Simulation summary

Task: estimate the EAM (force field) result for the (110) facet of AuPt (P4/mmm, no. 123) (5.9 Å thick film).
Answer: surface energy σ 0.88 J m-2

Task: estimate the revPBE+D3(BJ) result for the (11-20) facet of KHgSb (P63/mmc, no. 194) (4.8 Å thick film) (remark: doubtful: it includes the strain energy of another functional's geometry).
Answer: surface energy σ 0.54 J m-2

Task: estimate the GGA-PBEsol result for the (100) facet of matlockite-type PbFBr (6.2 Å thick film).
Answer: surface energy σ 0.35 J m-2

Q: What does PET-OMat-S (machine-learned potential) give for the (110) facet of B2 potassium chloride (16.3 Å thick film)?
A: The surface energy σ is 0.18 J m-2.
In experiments on KCl (Fm-3m), the surface energy is 0.11 J/m² (298 K).

Task: estimate the GGA-PBEsol result for the (101) facet of PdPb2 (I4/mcm, no. 140) (9.1 Å thick film) (remark: doubtful: it includes the strain energy of another functional's geometry).
Answer: surface energy σ 0.66 J m-2

Task: estimate the GGA-PBE result for the (101) surface of PtS (P42/mmc) (12.1 Å film) (remark: doubtful: it includes the strain energy of another functional's geometry).
Answer: surface energy σ 0.80 J m-2

Q: What does GGA-PBEsol give for the (001) facet of scheelite-type zirconium germanate (5.3 Å thick film)?
A: The surface energy σ is 1.05 J m-2.

Task: estimate the GGA-PBE result for the (010) facet of In3AsSb2 (Imm2, no. 44) (6.9 Å thick film).
Answer: surface energy σ 0.39 J m-2

Task: estimate the r²SCAN result for the (100) facet of FeNi2 (I4/mmm, no. 139) (5.0 Å thick film) (remark: doubtful: it includes the strain energy of another functional's geometry).
Answer: surface energy σ 2.58 J m-2

Task: estimate the LDA result for the (010) surface of orthorhombic PtSi (Pnma) (7.2 Å film) (remark: doubtful: it includes the strain energy of another functional's geometry).
Answer: surface energy σ 1.79 J m-2

Q: What does GGA-PBE give for the (111) surface of In (Im-3m) (18.7 Å film) (remark: doubtful)?
A: The surface energy σ is 0.27 J m-2.
In the lab, In (I4/mmm) shows a mean surface energy of 0.63 J/m² (generally measured just below the melting point).

Task: estimate the r²SCAN result for the (100) surface of LaNiGa2 (Cmmm) (4.3 Å film) (remark: doubtful: it includes the strain energy of another functional's geometry).
Answer: surface energy σ 1.25 J m-2

Task: estimate the MACE-MPA-0 (machine-learned potential) result for the (11-20) facet of ordered Cd0.5Hg0.5S0.5Te0.5 (R3m, no. 160) (4.4 Å thick film).
Answer: surface energy σ 0.08 J m-2

Q: What does LDA give for the (100) facet of D022 titanium trialuminide (5.7 Å thick film)?
A: The surface energy σ is 2.05 J m-2.

Task: estimate the LDA (VWN) result for the (10-10) facet of Nb2CN (P-3m1, no. 164) (5.2 Å thick film) (remark: doubtful: it includes the strain energy of another functional's geometry).
Answer: surface energy σ 2.74 J m-2

Task: estimate the MACE-MPA-0 (machine-learned potential) result for the (10-10) facet of MgScPtSi (P63mc, no. 186) (7.5 Å thick film).
Answer: surface energy σ 1.40 J m-2

Q: What does PET-OMAD-S (machine-learned potential) give for the (100) facet of Hf4AgIn (C2/m, no. 12) (11.6 Å thick film)?
A: The surface energy σ is 2.43 J m-2.

Q: What does GGA-PBE give for the (001) facet of iron pyrite (FeS2) (5.3 Å thick film) (remark: doubtful: it includes the strain energy of another functional's geometry)?
A: The surface energy σ is 1.24 J m-2.

Task: estimate the r²SCAN result for the (100) facet of LaNiBP (P4/nmm, no. 129) (8.1 Å thick film).
Answer: surface energy σ 1.20 J m-2

Task: estimate the r²SCAN result for the (010) facet of titanium digermanide (TiGe2) (Immm, no. 71) (8.8 Å thick film) (remark: doubtful: it includes the strain energy of another functional's geometry).
Answer: surface energy σ 1.38 J m-2

Q: What does GGA-PBE give for the (11-20) surface of NiCo2SiGe (P-6m2) (3.8 Å film)?
A: The surface energy σ is 1.50 J m-2.

Q: What does GGA-PBE give for the (11-20) surface of RuRh (R-3m) (8.1 Å film)?
A: The surface energy σ is 2.66 J m-2.

Q: What does rev-vdW-DF2 give for the (010) facet of β-NaFeO2-type magnesium silicon nitride (12.9 Å thick film) (remark: doubtful: it includes the strain energy of another functional's geometry)?
A: The surface energy σ is 2.27 J m-2.

Task: estimate the GGA-PBE result for the (110) facet of copper (Cu) (5.0 Å thick film).
Answer: surface energy σ 2.00 J m-2
As measured, Cu (Fm-3m) has a mean surface energy of 1.67 J/m² (near melting point).

Q: What does GGA-PBE give for the (110) facet of ordered Sc0.5In0.5N (P4/mmm, no. 123) (11.4 Å thick film) (remark: doubtful: it includes the strain energy of another functional's geometry)?
A: The surface energy σ is 0.80 J m-2.

Task: estimate the CHGNet 0.3.0+D3(BJ) (machine-learned potential) result for the (10-10) facet of wurtzite aluminum phosphide (P63mc, no. 186) (10.1 Å thick film).
Answer: surface energy σ 0.73 J m-2

Task: estimate the MACE-MPA-0+D3(BJ) (machine-learned potential) result for the (010) surface of iridarsenite (IrAs2) (P21/c) (6.1 Å film).
Answer: surface energy σ 1.74 J m-2

Q: What does GGA-PBE give for the (0001) facet of tellurium-I (4.0 Å thick film) (remark: doubtful: it includes the strain energy of another functional's geometry)?
A: The surface energy σ is 0.51 J m-2.

Q: What does WC give for the (0001) facet of gallium phosphide (GaP) (R-3m, no. 166) (6.4 Å thick film) (remark: doubtful: it includes the strain energy of another functional's geometry)?
A: The surface energy σ is 0.94 J m-2.
As measured, GaP (F-43m) has a surface energy of 1.5 J/m² (single crystal, (110) face, indentation bend fracture).

Task: estimate the GGA-PBEsol result for the (110) surface of zinc-blende BP (F-43m) (6.4 Å film).
Answer: surface energy σ 2.19 J m-2

Task: estimate the GGA-PBE result for the (010) facet of tantalum pentoxide (Ta2O5) (Cmmm, no. 65) (13.0 Å thick film) (remark: doubtful: it includes the strain energy of another functional's geometry).
Answer: surface energy σ 0.60 J m-2

Q: What does EAM (force field) give for the (10-10) facet of Al2Cu (P-3m1, no. 164) (7.4 Å thick film)?
A: The surface energy σ is 1.24 J m-2.